hydroxyl-terminated wurtzite ZnO(0001) with bridging OH at a surface density of 5.6 nm⁻², Zn atom (in C2H5OZn; bonded to O, and to 2 O of the surface) of the adsorbed product of the step O-ZnEt* + N2O → O-Zn(OEt)* + N2 (earlier: ZnEt2 binds at O-H and loses Et as C2H6), adsorbed at an areal density of 0.92/nm² by HSE06 ΔSCF on r²SCAN+rVV10 geometries (remark: its lab check passed, but had no case like this; the slab has an unscreened polarization field; the slab's own field lowers the top's lines by roughly 0.2 eV against the substrate's; the product may have lower forms) => zinc 2p3/2 core-electron binding energy shift (ΔCEBE) from the same level in the substrate 0.82 eV